DFT results

InAlGaP3 (#156)
functional: PET-MAD-S 1.6 (machine-learned potential)
bulk modulus B: 73 GPa

MoZrBa2O6 (#225)
functional: PBEsol
computed energy gap: 0.00 eV